Formula & Space group & System & Theory & Remark & Result \\
\hline
gaseous InFI2 & - & name: fluorodiiodoindium & B2GP-PLYP-D3(BJ)//ωB97X-D3(BJ) & not checked against measurements; probably a little low, as the bonds to iodine come out too short & vertical electron affinity 1.22 eV; anion vertical detachment energy 3.15 eV \\
•Si≡(Ge,O,Si) dangling bond near the interface of the HfO2/SiO2/Si0.75Ge0.25(001) stack with the Si0.75Ge0.25 strained to Si & - & 0.6 Å into the Si0.75Ge0.25 from interface 1, the upper (001) face of Si0.75Ge0.25 against SiO2, total charge 0, reaction: Si• + HF → Si-F + H & LC-ωPBE & one path at one site in one model; the released atom ends up bonded, not free; an end point may not be fully relaxed; not checked against measurements & apparent activation energy relative to the separated neutral dangling bond and gas-phase HF 1.33 eV; final-state energy, E_FS, with the bare neutral dangling bond and HF in the gas phase as the energy zero -0.84 eV; reaction energy referenced to isolated reactants, with the products fully separated -0.20 eV \\
unsupported (111) nanosheet comprising 4 cationic layers of orthorhombic Pca21-ZrO2 & - & polar axis c, with 4 H2O taken up on each face and 1 × (H⁺ taken off on the positive face and H⁺ added on the negative face) per 46 Å² cell & r2SCAN+rVV10 & not checked against measurements & average M–O_3c bond length on the negative polar face 2.13 Å; average Bader charge of O bonded to 3 cations at the negative polar face -1.32 e; average M–O_4c bond length on the negative polar face 2.18 Å; average Bader charge of O bonded to 4 cations at the negative polar face -1.34 e; avg. OH–cation bond length (OH bound to 1 cation, negative polar face) 2.18 Å; mean Bader charge of OH ligands bound to 1 cation on the face at the negative end of the polarization -0.69 e \\
m-HfO2 (-101) slab in vacuum (P21/c, 5 cation layers) & - & bare & r2SCAN+rVV10 & not checked against measurements & cation sublattice layer spacing L1–L2 (L1 at the surface, both faces averaged) 1.789 Å; cation sublattice layer spacing L2–L3 (L1 at the surface, both faces averaged) 1.981 Å \\
formation of Al(N(CH3)2)2F* and RuF4* from Al(N(CH3)2)2* and RuF5* on the Al termination of RuAl(100) & - & - & optB88-vdW//rev-vdW-DF2 & this method puts whole depositions too far uphill & Δ_rE for separately adsorbed species -2.77 eV \\
EtCpH adsorbed on Si-terminated IrSi(011) (axes b < a < c) & - & EtCpH: 1-ethylcyclopentadiene & detailed balance with unit sticking on optB88-vdW//rev-vdW-DF2 & the same calculation in rev-vdW-DF2 missed its lab check on binding energies & log10 of the desorption rate constant in s⁻¹ at 200 °C -0.1; log10 of the desorption rate constant in s⁻¹ at 300 °C 3.3; log10 of the desorption rate constant in s⁻¹ at 400 °C 5.6 \\
amorphous SiBCN containing 8 atomic percent hydrogen (modeled as Si28B24N54C8H10) & - & reaction Si-C + H2O → Si-OH + H-C of one molecule with one Si-C bond, at one 1.9 Å bond picked as typical, with the attacked Si bonded to 2 N and 2 C, and the leaving C to 2 B and 2 Si at angles of 95°, 115° and 130° to the bond, before the molecule comes & r2SCAN+rVV10 & the glass is a bond-switching model & Bader effective charge of the Si being attacked 2.88 e; Bader charge on the leaving C atom -2.61 e \\
gaseous SiHCl2Br & - & name: bromodichlorosilane & ωB97X-D3(BJ) & - & Hirshfeld partial charge on silicon 0.32 e; Hirshfeld partial charge on hydrogen -0.05 e; Hirshfeld partial charge on each chlorine atom -0.10 e; Hirshfeld partial charge on bromine -0.08 e \\
isolated neutral Ga–Ta diatomic system & - & lowest electronic state found, head-on collision, by centre-of-mass energy & scalar-relativistic LDA & not checked against measurements; lacks spin-orbit coupling, which matters here & distance of closest approach r_0 at E = 1 eV 1.863 Å; distance of closest approach r_0 at E = 3 eV 1.769 Å; distance of closest approach r_0 at E = 10 eV 1.592 Å; distance of closest approach r_0 at E = 30 eV 1.370 Å; distance of closest approach r_0 at E = 100 eV 1.107 Å \\
a-InZnO (In:Zn = 1:3) & - & Zn atom (bonded to 5 O; to 4 O without the defect; 3.66 Å from the defect) at an O vacancy (charge 0; the missing O was bonded to 2 In and 2 Zn; nearest metals Zn at 1.5 Å, In at 1.9 Å, In at 2.4 Å, Zn at 2.6 Å and Zn at 3.0 Å) & LAK on r2SCAN geometries & such values missed their lab check; a learned potential made the glass; it may ionize in a larger cell; includes a lasting rearrangement of the glass & C_Q(⁶⁷Zn) -18.3 MHz \\
initially clean bixbyite In2O3(111) after adsorption of 1.7 HCl/nm² & - & 1.78 nm² cell & HSE06//r2SCAN+rVV10 & - & change in the vacuum level from the unmodified surface, with potentials aligned deep in the slab -0.01 eV \\
Y5S7 & C2/m & r2SCAN structure, axes b < c < a & r2SCAN+SOC & - & ⟨v_F⟩ 6.03 ×10⁵ m/s \\